Computed values

At the DFT (r2SCAN) level, rhombohedral BaSiF in #166 shows a K/G of 1.73, a longitudinal speed of sound of 4.73 km/s, a transverse sound velocity of 2.70 km/s, a vm of 3.00 km/s, a T_Debye of 314 K and a κph,min of 0.70 W m⁻¹ K⁻¹.

According to DFT (r2SCAN), Mg2Au2Sn in P4/mbm (remark: metallic, and in good metals electrons carry most of the heat) has a K/G of 3.31, a longitudinal speed of sound of 3.44 km/s, a transverse sound velocity of 1.60 km/s, a vm of 1.80 km/s, a T_Debye of 199 K and a κph,min of 0.51 W m⁻¹ K⁻¹.

According to r2SCAN+U, triclinic V6O11 in #2 has a K/G of 2.04, a longitudinal speed of sound of 8.40 km/s, a transverse sound velocity of 4.57 km/s, a vm of 5.10 km/s, a T_Debye of 702 K and a κph,min of 2.1 W m⁻¹ K⁻¹.

At the DFT (r2SCAN) level, triclinic Ca2As2O7 (dicalcium diarsenate) in #2 shows a K/G of 1.95, a longitudinal speed of sound of 6.21 km/s, a transverse sound velocity of 3.43 km/s, a vm of 3.82 km/s, a T_Debye of 484 K and a κph,min of 1.3 W m⁻¹ K⁻¹.

According to DFT (r2SCAN), hexagonal MgZr6Sn in #187 (remark: metallic, and in good metals electrons carry most of the heat) has a K/G of 2.02, a longitudinal speed of sound of 4.96 km/s, a transverse sound velocity of 2.71 km/s, a vm of 3.02 km/s, a T_Debye of 319 K and a κph,min of 0.73 W m⁻¹ K⁻¹.

At the DFT (r2SCAN) level, monoclinic NiAuZn in #11 (remark: metallic, and in good metals electrons carry most of the heat) shows a K/G of 5.00, a longitudinal speed of sound of 3.84 km/s, a transverse sound velocity of 1.53 km/s, a vm of 1.73 km/s, a T_Debye of 215 K and a κph,min of 0.67 W m⁻¹ K⁻¹.

At the DFT (r2SCAN) level, Sc2IrCuIn4 in Amm2 (remark: metallic, and in good metals electrons carry most of the heat) shows a K/G of 2.61, a longitudinal speed of sound of 4.26 km/s, a transverse sound velocity of 2.14 km/s, a vm of 2.40 km/s, a T_Debye of 264 K and a κph,min of 0.65 W m⁻¹ K⁻¹.

At the DFT (r2SCAN) level, rhombohedral TiMoC2 in #166 (remark: metallic, and in good metals electrons carry most of the heat) shows a K/G of 1.42, a longitudinal speed of sound of 9.37 km/s, a transverse sound velocity of 5.65 km/s, a vm of 6.24 km/s, a T_Debye of 858 K and a κph,min of 2.4 W m⁻¹ K⁻¹.

According to DFT (r2SCAN), orthorhombic Hf2Co2Cu in #71 (remark: metallic, and in good metals electrons carry most of the heat) has a K/G of 3.15, a longitudinal speed of sound of 4.41 km/s, a transverse sound velocity of 2.08 km/s, a vm of 2.34 km/s, a T_Debye of 282 K and a κph,min of 0.78 W m⁻¹ K⁻¹.

At the DFT (r2SCAN) level, cubic Mg4Pt7Ga6 in #229 (remark: metallic, and in good metals electrons carry most of the heat) shows a K/G of 2.92, a longitudinal speed of sound of 4.27 km/s, a transverse sound velocity of 2.07 km/s, a vm of 2.33 km/s, a T_Debye of 274 K and a κph,min of 0.73 W m⁻¹ K⁻¹.

According to DFT (r2SCAN), monoclinic Cu3SnSeS3 in #8 (remark: metallic, and in good metals electrons carry most of the heat) has a K/G of 2.79, a longitudinal speed of sound of 4.76 km/s, a transverse sound velocity of 2.34 km/s, a vm of 2.63 km/s, a T_Debye of 289 K and a κph,min of 0.72 W m⁻¹ K⁻¹.

At the r2SCAN+rVV10 level, rhombohedral ordered BaTe0.5Se0.375S0.125 in #166 shows a K/G of 1.74, a longitudinal speed of sound of 3.60 km/s, a transverse sound velocity of 2.06 km/s, a vm of 2.29 km/s, a T_Debye of 201 K and a κph,min of 0.37 W m⁻¹ K⁻¹.

At the r2SCAN+rVV10 level, Sr2La4Bi3N2 in I4/mmm (remark: metallic, and in good metals electrons carry most of the heat) shows a K/G of 1.84, a longitudinal speed of sound of 3.74 km/s, a transverse sound velocity of 2.10 km/s, a vm of 2.34 km/s, a T_Debye of 223 K and a κph,min of 0.45 W m⁻¹ K⁻¹.

According to DFT (r2SCAN), CeMg3 in Fm-3m (remark: metallic, and in good metals electrons carry most of the heat) has a K/G of 1.21, a longitudinal speed of sound of 4.74 km/s, a transverse sound velocity of 2.97 km/s, a vm of 3.27 km/s, a T_Debye of 330 K and a κph,min of 0.68 W m⁻¹ K⁻¹.

According to DFT (r2SCAN), hexagonal TiCrGe in #189 (remark: metallic, and in good metals electrons carry most of the heat) has a K/G of 1.37, a longitudinal speed of sound of 6.12 km/s, a transverse sound velocity of 3.72 km/s, a vm of 4.11 km/s, a T_Debye of 495 K and a κph,min of 1.2 W m⁻¹ K⁻¹.

At the DFT (r2SCAN) level, hexagonal Ca3PtSn3Ge2 in #189 (remark: metallic, and in good metals electrons carry most of the heat) shows a K/G of 3.81, a longitudinal speed of sound of 3.64 km/s, a transverse sound velocity of 1.61 km/s, a vm of 1.81 km/s, a T_Debye of 188 K and a κph,min of 0.46 W m⁻¹ K⁻¹.